DFT results

Mn6Fe3CoGe6 in P312 was studied in DFT-PBEsol, where its volume equals 13 Å³/atom. Within DFT-r2SCAN, Fe2Co3Pt4 in C2/m is found to have a volume of 13 Å³/atom. tetragonal V2Pd in P4/nmm, tetragonal was studied in DFT-PBEsol, where its volume equals 14 Å³/atom. wolframite-type GaTaO4 in P2/c was studied in SevenNet-l3i5 (machine-learned potential), where its volume equals 11 Å³/atom. monoclinic ordered ScP0.5Sb0.5 in C2/m, monoclinic was studied in r²SCAN+SOC, where its volume equals 22 Å³/atom. Ga2Al3SbP4 in Cm was studied in DFT-HSE06, where its volume equals 22 Å³/atom. Within PET-OMat-S (machine-learned potential), ReAu5 in Amm2 is found to have a volume of 17 Å³/atom. Within DFT-PBEsol, BaCa2MgSnSiO8 in P3 is found to have a volume of 13 Å³/atom. Within r²SCAN+D3(BJ)-ATM, Ca2PtAu in Amm2 is found to have a volume of 24 Å³/atom. Ba2SeTe in Pmmn was studied in DFT-HSE06, where its volume equals 40 Å³/atom. Within DFT-r2SCAN, monoclinic PdRhAg in P2/m, monoclinic is found to have a volume of 15 Å³/atom. Within CHGNet 0.3.0 (machine-learned potential), orthorhombic Ni2BiSbO8 in Imm2, orthorhombic is found to have a volume of 12 Å³/atom. monoclinic ordered InCl0.6I0.4 in C2/m, monoclinic was studied in DFT-PBEsol (remark: doubtful: it relaxed to a cell whose proportions differ from the given one's by over 8%), where its volume equals 33 Å³/atom. cubic CuSnBi in F-43m, cubic was studied in MACE-MPA-0 (machine-learned potential), where its volume equals 25 Å³/atom. AlIn5Ga2Te4Se4 in Pm was studied in PET-MAD-S 1.6+D3(BJ) (machine-learned potential), where its volume equals 30 Å³/atom. Within HSE06+D3, As3SbSe2Te4 in Cm (remark: doubtful: the cell's symmetry or starting geometry may have kept it from a lower structure) is found to have a volume of 27 Å³/atom. WPdAu3 in Cm was studied in DFT-r2SCAN, where its volume equals 16 Å³/atom. hexagonal Zr3Ta3Si2Ge in P-62m, hexagonal was studied in HISS, where its volume equals 18 Å³/atom. Within DFT-PBEsol, monoclinic La4Zr3ScBi2Sb2 in C2, monoclinic is found to have a volume of 28 Å³/atom. tetragonal Li2CdSiSe4 in I-42m, tetragonal was studied in DFT-HSE06, where its volume equals 24 Å³/atom. trigonal SrIr2O6 in P-31m, trigonal was studied in DFT-PBEsol, where its volume equals 14 Å³/atom. Within DFT-HSE06, monoclinic Co2Ge3O8 in C2/m, monoclinic is found to have a volume of 10 Å³/atom. monoclinic Mg4Ge2SnSiN8 in C2, monoclinic was studied in DFT-PBEsol (remark: doubtful: it relaxed to a cell whose proportions differ from the given one's by over 8%), where its volume equals 12 Å³/atom. Within r²SCAN+SOC, PtAg3 in I4/mmm is found to have a volume of 17 Å³/atom.